Crystal & Symmetry & System & Functional & Remark & Result \\
\hline
AlBAs2 & P-4m2 & - & TPSSh & - & theoretical direct band gap 1.331 eV \\
ScInN$_{2}$ & P4/nmm & - & hybrid DFT (HSE06) & - & electron effective mass m* 0.35 m_e \\
Li$_{5}$VO$_{5}$ & C2/m & - & r2SCAN+D3(BJ)-ATM & without LO-TO splitting & highest optical phonon frequency at Γ 716 cm⁻¹ \\
CdZnSe$_{2}$ & Cm & - & PET-OMAD-S (machine-learned potential) & - & formation enthalpy -0.6 eV/atom \\
VWS3Se & P3m1 & using the TaWS3Se cell parameters & rVV10 & - & density of states within about 0.2 eV of the Fermi energy 0.252 states/eV per atom; spin polarisation near the Fermi level -67.73 %; largest atomic spin magnetic moment 0.841 μ_B \\
Ga2AlBN4 & P-42m & - & PET-OMAD-S (machine-learned potential) & without LO-TO splitting & highest optical phonon frequency at Γ 753 cm⁻¹ \\
Sn$_{2}$GeSi & R3m & (0001) plane strained biaxially by +3% & GFN1-xTB (tight binding) & - & average volume per atom 29 Å^3/atom \\
Ta$_{2}$CrRu & P4/mmm & - & BLYP & - & formation enthalpy -0.3 eV/atom \\
Se$_{2}$S & C2 & - & PBEsol+D3 & - & theoretical energy gap 1.2 eV \\
Sc$_{2}$InN$_{3}$ & I4/mmm & at p = 10 GPa & DFT (PBEsol) & - & average volume per atom 11 Å^3/atom \\
Ca$_{4}$AsSe$_{2}$Cl & I4/mmm & - & PET-OMAD-S (machine-learned potential) & - & bulk modulus B$_{0}$ 44 GPa \\
Hf$_{4}$GaP & I422 & - & DFT (r2SCAN) & - & formation enthalpy -0.8 eV/atom \\
In$_{3}$Al$_{3}$P$_{2}$Sb$_{4}$ & P3m1 & - & N12 & - & c$_{44}$ 23.90 GPa; Poisson's ratio ν$_{H}$ in the Hill approximation 0.278; Vickers hardness (empirical model) 4.340 GPa; longitudinal sound velocity v$_{l}$ (polycrystalline) 4.427 km/s; transverse acoustic velocity v$_{T}$ in polycrystalline form 2.455 km/s; θ$_{D}$ from the mean sound velocity 267.3 K \\
NaCd$_{2}$InS$_{4}$ & I$\bar{4}$2m & - & DFT (PBEsol) & - & direction-averaged hole mass m$_{h}$ (harmonic mean) 0.441 m_e; shear modulus (VRH average) 13.14 GPa; isotropic Young's modulus in the Voigt–Reuss–Hill (VRH) scheme 36.15 GPa; c$_{11}$ 61.78 GPa; c$_{12}$ 43.27 GPa; c$_{13}$ 43.55 GPa \\
rock-salt ScS & Fm$\bar{3}$m & +2.4% uniaxial deformation along [110] & PET-OMat-S (machine-learned potential) & without LO-TO splitting & highest optical phonon frequency at Γ 307 cm⁻¹ \\
LaPtZn2 & R3m & - & DFT (PBEsol) & - & ρ$_{0λ}$ averaged over transport directions 12.39 10⁻¹⁶ Ω m²; resistivity–mean free path product in the basal plane 10.13 10⁻¹⁶ Ω m²; ρ$_{0}$ × λ (∥ c) 22.39 10⁻¹⁶ Ω m²; Poisson's ratio ν$_{H}$ in the Hill approximation 0.360; longitudinal sound velocity v$_{l}$ (polycrystalline) 3.591 km/s; transverse acoustic velocity v$_{T}$ in polycrystalline form 1.678 km/s \\